First-principles data

C_O with added H near the a-Al2O3/a-In3GaZn2O8 interface (in the amorphous Al2O3, 0.3 Å away from interface 1) was studied in r²SCAN (remark: one site in one model; one charge is only metastable; the passivant doesn't stay bonded at the defect; includes a wider rearrangement of the stack; an unsure charge correction; the same calculation in HSE06 missed its lab check), where its transition level above valence band of amorphous In3GaZn2O8 (+5/+4) equals 2.99 eV.